r²SCAN gives AcInIO6 [P312] a mean Bader atomic volume of indium of 11.8 Å^3, a mean Bader atomic volume of actinium of 23.3 Å^3, a mean Bader atomic volume of iodine of 11.0 Å^3 and a mean Bader atomic volume of oxygen of 15.7 Å^3.
r²SCAN gives VMoCr2 [F-43m] a mean Bader atomic volume of vanadium of 11.1 Å^3, a mean Bader atomic volume of molybdenum of 17.9 Å^3 and a mean Bader atomic volume of chromium of 12.7 Å^3.
r²SCAN+U gives K2BaUI8 [P2/m] a mean Bader atomic volume of potassium of 24.0 Å^3, a mean Bader atomic volume of barium of 30.7 Å^3, a mean Bader atomic volume of uranium of 22.0 Å^3 and a mean Bader atomic volume of iodine of 59.5 Å^3.
r²SCAN+rVV10 gives claudetite (arsenious oxide) a mean Bader atomic volume of arsenic of 15.9 Å^3 and a mean Bader atomic volume of oxygen of 14.7 Å^3.
r²SCAN predicts that Ca2ZnIn5 [I4/mmm] has a mean Bader atomic volume of calcium of 14.2 Å^3, a mean Bader atomic volume of zinc of 23.8 Å^3 and a mean Bader atomic volume of indium of 28.8 Å^3.
r²SCAN gives Li3Y2PuS6 [C2/m] a mean Bader atomic volume of lithium of 4.0 Å^3, a mean Bader atomic volume of yttrium of 14.2 Å^3, a mean Bader atomic volume of plutonium of 19.9 Å^3 and a mean Bader atomic volume of sulfur of 31.6 Å^3.
r²SCAN predicts that Ca4Au5Zn3 [Pm] has a mean Bader atomic volume of calcium of 14.0 Å^3, a mean Bader atomic volume of gold of 29.4 Å^3 and a mean Bader atomic volume of zinc of 18.1 Å^3.
r²SCAN+rVV10 gives Y6Ge2Te3S [C2/m] a mean Bader atomic volume of yttrium of 16.5 Å^3, a mean Bader atomic volume of germanium of 34.9 Å^3, a mean Bader atomic volume of tellurium of 39.9 Å^3 and a mean Bader atomic volume of sulfur of 29.5 Å^3.
r²SCAN predicts that YSc2Pd4Al [R-3m] has a mean Bader atomic volume of yttrium of 15.5 Å^3, a mean Bader atomic volume of scandium of 10.8 Å^3, a mean Bader atomic volume of palladium of 24.6 Å^3 and a mean Bader atomic volume of aluminum of 9.1 Å^3.
r²SCAN+rVV10 predicts that TaPtTe2 [P2_1/c] has a mean Bader atomic volume of platinum of 20.0 Å^3, a mean Bader atomic volume of tantalum of 14.8 Å^3 and a mean Bader atomic volume of tellurium of 31.6 Å^3.
r²SCAN gives MgNb4Se8 [C2/m] a mean Bader atomic volume of magnesium of 6.2 Å^3, a mean Bader atomic volume of niobium of 13.9 Å^3 and a mean Bader atomic volume of selenium of 28.6 Å^3.
r²SCAN+rVV10 predicts that Tl6ReCl12 [R-3] has a mean Bader atomic volume of thallium of 29.7 Å^3, a mean Bader atomic volume of rhenium of 12.8 Å^3 and a mean Bader atomic volume of chlorine of 30.0 Å^3.